Within PBEsol on HSE06 geometries, fluorine in an interstitial position next to a substitutional selenium dopant in diamond cubic Si (Fd-3m) (charge 0, spin 1/2, about Cs symmetry, nucleus: Si with 4 Si at 2.36 Å, 4.46 Å from the atom with the most spin, mean of 6 alike) (remark: probably depends on the cell's size; sensitive to the k-mesh; the isotropic part lacks core polarization) is found to have a ²⁹Si isotropic hyperfine coupling constant of -21.4 MHz and an axial component b of the ²⁹Si hyperfine tensor (A∥ = a + 2b) of -0.08 MHz. Magnesium substituting for silicon in beta-SiC (3C polytype, charge 0, spin 1, about C3v symmetry, nucleus: Si with 4 C at 1.86 to 1.89 Å, 1.86 Å from the atom with the most spin, mean of 6 alike) was studied in PBEsol on HSE06 geometries (remark: the isotropic part lacks core polarization), where its ²⁹Si isotropic hyperfine coupling constant equals 6.96 MHz and its axial component b of the ²⁹Si hyperfine tensor (A∥ = a + 2b) equals -0.59 MHz.